Co<sub>2</sub>BiO<sub>6</sub> in P-31m / r2SCAN+DMFT at 600 K, paramagnetic / DMFT mass enhancement 1/Z 1.41 / linear specific-heat coefficient γ (DMFT, per f.u.) 29.2 mJ/(mol K²) / maximum DMFT instantaneous local moment √⟨m_z²⟩ 1.35 Bohr magnetons / largest persistent on-site moment along one axis in the paramagnetic DMFT solution 0.31 Bohr magnetons / DMFT spectral gap in the paramagnetic state 0.0 eV
Ti<sub>8</sub>ON<sub>7</sub> in Fm-3m / r2SCAN+DMFT at 600 K, paramagnetic / DMFT mass enhancement 1/Z 1.20 / linear specific-heat coefficient γ (DMFT, per f.u.) 18.3 mJ/(mol K²) / instantaneous local moment from dynamical mean-field theory 1.427 Bohr magnetons / local magnetic moment at long times in dynamical mean-field theory 0.09 Bohr magnetons / DMFT spectral gap in the paramagnetic state 0.0 eV
Ti<sub>6</sub>SiN<sub>4</sub> in Cmcm / PBEsol+DMFT at 600 K, paramagnetic / DMFT mass enhancement 1/Z 1.18 / linear specific-heat coefficient γ (DMFT, per f.u.) 18.2 mJ/(mol K²) / instantaneous local moment from dynamical mean-field theory 1.549 Bohr magnetons / local magnetic moment at long times in dynamical mean-field theory 0.12 Bohr magnetons / DMFT spectral gap in the paramagnetic state 0.0 eV
Nb<sub>4</sub>O<sub>5</sub> in P4<sub>2</sub>/nmc / r2SCAN+DMFT at 600 K, paramagnetic / DMFT mass enhancement 1/Z 1.13 / linear specific-heat coefficient γ (DMFT, per f.u.) 3.7 mJ/(mol K²) / maximum DMFT instantaneous local moment √⟨m_z²⟩ 1.56 Bohr magnetons / largest persistent on-site moment along one axis in the paramagnetic DMFT solution 0.10 Bohr magnetons / DMFT spectral gap in the paramagnetic state 0.0 eV
Re<sub>2</sub>Ba<sub>6</sub>ON<sub>6</sub> in R-3 / PBEsol+DMFT at 600 K, paramagnetic / DMFT mass enhancement 1/Z 1.04 / linear specific-heat coefficient γ (DMFT, per f.u.) 25.4 mJ/(mol K²) / instantaneous local moment from dynamical mean-field theory 1.636 Bohr magnetons / local magnetic moment at long times in dynamical mean-field theory 0.20 Bohr magnetons / DMFT spectral gap in the paramagnetic state 0.0 eV
NbCaO<sub>3</sub> in Pnma / PBEsol+DMFT at 600 K, paramagnetic / DMFT mass enhancement 1/Z 1.36 / linear specific-heat coefficient γ (DMFT, per f.u.) 7.5 mJ/(mol K²) / maximum DMFT instantaneous local moment √⟨m_z²⟩ 1.50 Bohr magnetons / largest persistent on-site moment along one axis in the paramagnetic DMFT solution 0.28 Bohr magnetons / DMFT spectral gap in the paramagnetic state 0.0 eV
Nb<sub>3</sub>TiN<sub>4</sub> in Pm-3m / PBEsol+DMFT at 600 K, paramagnetic / DMFT mass enhancement 1/Z 1.14 / linear specific-heat coefficient γ (DMFT, per f.u.) 10.0 mJ/(mol K²) / instantaneous local moment from dynamical mean-field theory 1.593 Bohr magnetons / local magnetic moment at long times in dynamical mean-field theory 0.10 Bohr magnetons / DMFT spectral gap in the paramagnetic state 0.0 eV
TiSc<sub>2</sub>N<sub>3</sub> in I4/mmm / PBEsol+DMFT at 600 K, paramagnetic / DMFT mass enhancement 1/Z 1.12 / linear specific-heat coefficient γ (DMFT, per f.u.) 3.6 mJ/(mol K²) / instantaneous local moment from dynamical mean-field theory 1.374 Bohr magnetons / local magnetic moment at long times in dynamical mean-field theory 0.08 Bohr magnetons / DMFT spectral gap in the paramagnetic state 0.0 eV